Simulation summary

Σ3 (112) symmetric tilt grain boundary about the [1$\bar{1}$0] axis in CsCl-type RuAl, with Mn substituting for Ru, 1.15 solute atoms per nm² by r2SCAN + Landauer transport (remark: this method missed its lab check on pure metals' clean boundaries; what a magnetic solute adds depends strongly on the functional; may not be converged) => spin-up RA product 1.63 fΩ m², spin-down RA product 1.70 fΩ m²
Ru at the grain boundary of a Σ5 (001) twist bicrystal of fcc Cu, substituting for Cu, 1.56 solute atoms per nm² by PBEsol + Landauer transport (remark: the same calculation in r2SCAN missed its lab check on pure metals' clean boundaries; what a magnetic solute adds depends strongly on the functional; the functionals differ on the solute's moment; may not be converged; its magnetic state is unsure) => spin-up RA product 0.689 fΩ m², spin-down RA product 0.689 fΩ m²
Mn at the symmetric (10$\bar{1}$1)[1$\bar{2}$10] tilt GB in Ru (hcp), substituting for Ru, 2.53 solute atoms per nm² by LDA + Landauer transport (remark: the same calculation in r2SCAN missed its lab check on pure metals' clean boundaries; the functionals differ widely on the added resistance; what a magnetic solute adds depends strongly on the functional; the functionals differ on the solute's moment; may not be converged; its magnetic state is unsure) => spin-up RA product 0.567 fΩ m², spin-down RA product 0.593 fΩ m²
Mn at the Σ11 [1$\bar{1}$0] symmetric tilt grain boundary with (113) boundary plane in fcc Ir, substituting for Ir, 2.72 solute atoms per nm² by LDA + Landauer transport (remark: the same calculation in r2SCAN missed its lab check on pure metals' clean boundaries; what a magnetic solute adds depends strongly on the functional; may not be converged) => spin-up RA product 0.624 fΩ m², spin-down RA product 0.793 fΩ m²